When a (1 0 0)-oriented surface of Ca$_2$MgNi$_2$ in Immm (slab thickness = 8.3 Å) is calculated with WC, the surface energy per unit area is 1.20 J/m².
We ran r²SCAN on the (010) surface of RbAgHgSe2 in C2/m (4.4 Å film) and found that its surface energy per unit area is 0.20 J/m².
We ran r²SCAN on a (1 1 0)-oriented surface of PtAg$_2$Cu$_3$ in Pmmm (slab thickness = 8.8 Å) and found that its surface energy per unit area is 1.18 J/m².
We ran r²SCAN on the (110) surface of Ag2Cu in P4/nmm (8.0 Å film) and found that its surface energy per unit area is 1.13 J/m².
When the (001) surface of CaGa2Al in Pnma (5.6 Å film) is calculated with r²SCAN, the surface energy per unit area is 0.90 J/m².
When a (1 0 0)-oriented surface of MoRh$_4$Pt$_4$ in I4/mmm (slab thickness = 12.2 Å) is calculated with r²SCAN, the surface energy per unit area is 2.49 J/m².
We ran HSE12s on a (10-10)-oriented surface of Sr$_3$PtGa$_3$Ge$_2$ in P-62m (slab thickness = 6.2 Å) (remark: doubtful: it includes the strain energy of another functional's geometry) and found that its surface energy per unit area is 0.86 J/m².
When the (10-10) surface of MgCdZnSe3 in P63mc (10.8 Å film) is calculated with GAM (remark: doubtful: it includes the strain energy of another functional's geometry), the surface energy per unit area is 0.27 J/m².
We ran r²SCAN on the (10-10) surface of NiNbP2 in P63/mmc (11.6 Å film) and found that its surface energy per unit area is 1.89 J/m².
When the (11-20) surface of Co2PtTe6 in P-31m (10.0 Å film) is calculated with PBEsol, the surface energy per unit area is 0.81 J/m².
We ran MS-B86bl on a (0001)-oriented surface of FeCu$_2$Al$_4$ in R-3m (slab thickness = 19.7 Å) (remark: doubtful: it includes the strain energy of another functional's geometry) and found that its surface energy per unit area is 1.34 J/m².
When a (1 1 0)-oriented surface of ZrNbMn$_2$ in P4/mmm (slab thickness = 6.5 Å) is calculated with LDA (remark: doubtful: it includes the strain energy of another functional's geometry), the surface energy per unit area is 2.79 J/m².
We ran PBEsol on a (1 0 0)-oriented surface of MgCd$_2$SSe$_2$ in Cmc2$_1$ (slab thickness = 6.3 Å) and found that its surface energy per unit area is 0.37 J/m².
We ran HSE06 on a (1 1 0)-oriented surface of Y$_2$NiF$_8$ in C2/m (slab thickness = 11.0 Å) and found that its surface energy per unit area is 1.02 J/m².
We ran PET-MAD-S 1.6 (machine-learned potential) on a (1 1 0)-oriented surface of TiWN in I4$_1$md (slab thickness = 6.0 Å) and found that its surface energy per unit area is 3.21 J/m².
We ran r²SCAN+SOC on a (10-11)-oriented surface of β-Ta$_2$N (slab thickness = 13.4 Å) (remark: doubtful: it includes the strain energy of another functional's geometry) and found that its surface energy per unit area is 3.05 J/m².
When a (0 1 0)-oriented surface of ordered In$_{0.8}$Al$_{0.2}$N in Cm (slab thickness = 6.9 Å) is calculated with HSE06, the surface energy per unit area is 1.53 J/m².
We ran HSE06 on a (11-20)-oriented surface of LaAgSeTe in R-3m (slab thickness = 7.1 Å) and found that its surface energy per unit area is 0.43 J/m².
When the (001) surface of TlZnCl3 in C2/m (4.9 Å film) is calculated with r²SCAN, the surface energy per unit area is 0.07 J/m².
When a (1 0 1)-oriented surface of Y$_5$RuCu$_4$ in P4/mmm (slab thickness = 10.0 Å) is calculated with PET-OMAD-S (machine-learned potential), the surface energy per unit area is 1.39 J/m².
We ran r²SCAN on the (110) surface of K3NbSe2Te2 in Fmm2 (20.2 Å film) and found that its surface energy per unit area is 0.20 J/m².
We ran PET-MAD-S 1.6 (machine-learned potential) on a (1 0 0)-oriented surface of Y$_2$Pd$_2$Cu$_3$ in C2/m (slab thickness = 13.3 Å) and found that its surface energy per unit area is 1.30 J/m².
We ran BEEF-vdW on a (1 1 0)-oriented surface of SrAuBi in F-43m (slab thickness = 5.0 Å) (remark: doubtful: it includes the strain energy of another functional's geometry) and found that its surface energy per unit area is 0.52 J/m².
We ran r²SCAN on a (0 1 0)-oriented surface of ZrTiMo$_2$C$_4$ in C2/m (slab thickness = 4.6 Å) and found that its surface energy per unit area is 3.07 J/m².
When a (0 1 0)-oriented surface of FeIr$_5$ in Cm (slab thickness = 8.1 Å) is calculated with LDA (remark: doubtful: it includes the strain energy of another functional's geometry), the surface energy per unit area is 3.90 J/m².
When a (0 0 1)-oriented surface of In$_2$BiTe in Cmcm (slab thickness = 6.1 Å) is calculated with HSE06 (remark: doubtful: it includes the strain energy of another functional's geometry), the surface energy per unit area is 0.14 J/m².
When the (100) surface of BaCaZnBi2 in Cmc21 (7.1 Å film) is calculated with HSE06, the surface energy per unit area is 0.61 J/m².
When a (0 1 0)-oriented surface of Sr$_3$SiCl$_2$ in Immm (slab thickness = 13.2 Å) is calculated with r²SCAN+D3(BJ), the surface energy per unit area is 0.33 J/m².
When a (11-20)-oriented surface of Ag$_6$Cu in R-3 (slab thickness = 7.5 Å) is calculated with EAM (force field), the surface energy per unit area is 1.17 J/m².
We ran BEEF-vdW on a (1 0 0)-oriented surface of In$_4$AlP$_3$Sb$_2$ in I-4m2 (slab thickness = 6.4 Å) (remark: doubtful: it includes the strain energy of another functional's geometry) and found that its surface energy per unit area is 0.59 J/m².
We ran PBEsol on a (11-20)-oriented surface of Co$_5$Cu in P-6m2 (slab thickness = 3.7 Å) and found that its surface energy per unit area is 2.80 J/m².
When a (0 1 0)-oriented surface of La$_3$Au$_2$As$_4$ in C2/m (slab thickness = 8.4 Å) is calculated with HSE06 (remark: doubtful: it includes the strain energy of another functional's geometry), the surface energy per unit area is 0.87 J/m².